{"formula": "H solute at the Ir(111)∥bcc-Ta(110) CSL interface", "case": "A = 0.77 nm² per solute, coincidence lattice of 6:5 surface meshes, azimuthal rotation 19.5°, Ta strained by 0.8% and -1.3%", "xc": "GGA-PBEsol", "remark": "not checked against measurements; an idealized interface, with no sites tried inside the Ta", "solute binding energy at the most stable site relative to an interstitial site in bulk Ir, negative if bound [eV]": -1.20}
{"formula": "B at the coincidence interface of Ir(111) with two sheets of graphene", "case": "one solute atom per 0.83 nm², matched at 13:16 surface cells, rotated by 13.9°, graphene strained by -0.5% and -0.5%", "xc": "rev-vdW-DF2", "remark": "not checked against measurements; an idealized interface, with no sites tried inside the graphene", "solute binding energy at the most stable site relative to an interstitial site in bulk Ir, negative if bound [eV]": -1.17}
{"formula": "H at the Σ5 (001) twist grain boundary in fcc Ir", "case": "one solute atom per 0.74 nm²", "xc": "r²SCAN", "remark": "this method missed its lab check", "solute binding energy at the most stable site relative to an interstitial site in bulk Ir, negative if bound [eV]": -0.73}
{"formula": "H at the coincidence interface of Ir(111) with Ti-terminated TiN(111)", "case": "one solute atom per 1.02 nm², matched at 16:13 surface cells, rotated by 13.9°, TiN strained by 0.8% and 0.8%", "xc": "RPBE", "remark": "not checked against measurements; an idealized interface, with no sites tried inside the TiN", "solute binding energy at the most stable site relative to an interstitial site in bulk Ir, negative if bound [eV]": -0.72}
{"formula": "hydrogen at the coherent interface between Ir(111) and Ru(0001)", "case": "A = 0.77 nm² per solute, coincidence lattice of 1:1 surface meshes, azimuthal rotation 0°, Ru strained by 0.5% and 0.5%", "xc": "r²SCAN", "remark": "not checked against measurements; an idealized interface, with no sites tried inside the Ru", "solute binding energy at the most stable site relative to an interstitial site in bulk Ir, negative if bound [eV]": -0.37}
{"formula": "N segregant at the coincidence interface between Ir(111) and β-Si3N4(0001)", "case": "solute replacing the most open Ir atom, one per 1.60 nm², 25:3 surface-cell coincidence, 30° rotation, strain on Si3N4 3.2% and 3.2%", "xc": "r²SCAN", "remark": "not checked against measurements; an idealized interface, with no sites tried inside the Si3N4; the solute relaxes over 1 Å off that site", "solute binding energy relative to an interstitial site in bulk Ir, negative if bound [eV]": -0.86}